Calculated properties

Formula, Space group, Case, Theory, Remark, Result
hexagonal GeO₂, -, "Y_{Ge}–P_{Ge} pair, charge +1, spin 1/2, about C1 symmetry, nucleus: P with 4 O at 1.49 to 1.56 Å, part of the defect, 3.65 Å from the atom with the most spin", HSE06, "a lower, rearranged state exists", spin density integrated over the atom's Voronoi cell 0.000 electrons
diamond cubic Si, Fd-3m, "Te on Si's site next to interstitial O, charge +1, spin 1/2, about Cs symmetry, nucleus: Te with 4 Si at 2.58 to 2.68 Å, part of the defect, 2.68 Å from the atom with the most spin", r2SCAN on HSE06 geometries, probably depends on the cell's size, spin density integrated over the atom's Voronoi cell 0.013 electrons
zinc blende Si₀.₅Ge₀.₅, -, "Ag_{Si} defect, an ordered alloy, charge 0, spin 1/2, about Cs symmetry, nucleus: Si with 4 Ge at 2.38 to 2.40 Å, 4.67 Å from the atom with the most spin, mean of 2 alike", PBEsol on HSE06 geometries, not the lowest state that a search found; not HSE06's ground state; may be spin-contaminated; sensitive to the k-mesh, spin density integrated over the atom's Voronoi cell 0.022 electrons
diamond-cubic Ge, Fd-3m, "In on Ge's site next to N on Ge's site, at the measured lattice, charge -1, spin 1/2, about C3v symmetry, nucleus: Ge with 4 Ge at 2.45 to 2.48 Å, 4.21 Å from the atom with the most spin, mean of 6 alike", DD-PBE0 on HSE06 geometries, the cell is far too small for this state; sensitive to the k-mesh, spin density integrated over the atom's Voronoi cell 0.016 electrons
α-Al₂O₃, -, "Hf_{Al}–Hf_{Al} pair, charge 0, spin 1, about Ci symmetry, nucleus: Hf with 6 O at 2.05 to 2.17 Å, part of the defect and with the most spin, mean of 2 alike", DD-PBE0 on HSE06 geometries, the ground state is unsure, spin density integrated over the atom's Voronoi cell 0.692 electrons
m-HfO₂, -, "S_{O}–N_{O} pair, charge 0, spin 1/2, on the O site with 4 Hf at a mean 2.20 Å and the O site with 3 Hf at a mean 2.08 Å, about C1 symmetry, nucleus: Hf with 6 O at 2.04 to 2.25 Å and 1 N at 2.33 Å, 2.33 Å from the atom with the most spin", HSE06, this charge is never the stable one, spin density integrated over the atom's Voronoi cell 0.039 electrons; s-orbital spin population in the atom's PAW sphere 0.001 electrons; p-projected spin magnetization within the atom's PAW sphere 0.004 electrons; integrated d spin density inside the atomic PAW sphere 0.028 electrons
zinc blende GaAs, F4̄3m, "Wᵢ defect, charge +3, spin 3/2, about Td symmetry, nucleus: Ga with 4 As at 2.43 to 2.51 Å, 4.73 Å from the atom with the most spin, mean of 12 alike", r2SCAN on HSE06 geometries, -, spin density integrated over the atom's Voronoi cell 0.006 electrons
ordered Hf₀.₅Zr₀.₅O₂, Pc, "Ti_{Hf}–Al_{Zr} pair, polar orthorhombic phase, Hf and Zr in alternate (001) planes, charge 0, spin 1/2, about C1 symmetry, nucleus: Zr with 7 O at 2.03 to 2.30 Å, 3.69 Å from the atom with the most spin", r2SCAN on HSE06 geometries, "a lower, rearranged state exists", spin density integrated over the atom's Voronoi cell -0.001 electrons
4H-SiC, -, "Cl_{C}–B_{C} pair, 4H polytype, charge -1, spin 1/2, on the hexagonal site of C and the quasi-cubic site of C, about C1 symmetry, nucleus: Si with 3 C at 1.83 to 1.84 Å, 1 Cl at 2.45 Å and 3 Si at 2.64 to 2.65 Å, with the most spin", PBEsol on HSE06 geometries, -, spin density integrated over the atom's Voronoi cell 0.270 electrons
monoclinic Ga₂O₃, -, "S_{O}–Fe_{Ga} pair, charge +2, spin 5/2, on the O site with 3 Ga at a mean 1.91 Å and the Ga site with 6 O at a mean 2.00 Å, about C1 symmetry, nucleus: Fe with 5 O at 1.94 to 2.10 Å and 1 S at 2.63 Å, part of the defect and with the most spin", HSE06, -, spin density integrated over the atom's Voronoi cell 4.256 electrons; s-orbital spin population in the atom's PAW sphere 0.014 electrons; p-projected spin magnetization within the atom's PAW sphere 0.026 electrons; integrated d spin density inside the atomic PAW sphere 4.171 electrons
A-La₂O₃, -, "Co_{La} defect, charge +2, spin 3, about Cs symmetry, nucleus: La with 7 O at 2.32 to 2.77 Å, 3.38 Å from the atom with the most spin, mean of 2 alike", DD-PBE0 on HSE06 geometries, "a lower, rearranged state exists", spin density integrated over the atom's Voronoi cell -0.001 electrons
C, Fd-3m, "O on C's site next to O on C's site, charge -1, spin 1/2, about Cs symmetry, nucleus: C with 4 C at 1.53 to 1.55 Å, 2.35 Å from the atom with the most spin", r2SCAN on HSE06 geometries, -, spin density integrated over the atom's Voronoi cell 0.026 electrons
ZrSiO4, I41/amd, "Al on Si's site next to F on O's site, charge -1, spin 1/2, about Cs symmetry, nucleus: F with 1 Al at 1.74 Å and 2 Zr at 2.25 to 2.36 Å, part of the defect, 2.25 Å from the atom with the most spin", HSE06, -, spin density integrated over the atom's Voronoi cell 0.040 electrons; p-projected spin magnetization within the atom's PAW sphere 0.005 electrons
monoclinic ZrO₂, P2₁/c, "Ir_{Zr} defect, charge -2, spin 1/2, about C1 symmetry, nucleus: Zr with 7 O at 2.06 to 2.29 Å and 1 Ir at 2.83 Å, 2.83 Å from the atom with the most spin", HSE06, this charge is never the stable one, spin density integrated over the atom's Voronoi cell -0.007 electrons; s-orbital spin population in the atom's PAW sphere -0.001 electrons; integrated d spin density inside the atomic PAW sphere -0.004 electrons
zincite (ZnO), -, "In_{Zn}–Ag_{Zn} pair, charge +1, spin 1/2, about C1 symmetry, nucleus: Zn with 4 O at 1.95 to 1.99 Å, 3.05 Å from the atom with the most spin", r2SCAN on HSE06 geometries, -, spin density integrated over the atom's Voronoi cell 0.008 electrons
sinoite (Si₂N₂O), -, "Cr_{Si} defect, charge +1, spin 1/2, about C1 symmetry, nucleus: Si with 1 O at 1.61 Å and 3 N at 1.71 to 1.75 Å, 3.12 Å from the atom with the most spin", PBEsol on HSE06 geometries, -, spin density integrated over the atom's Voronoi cell 0.009 electrons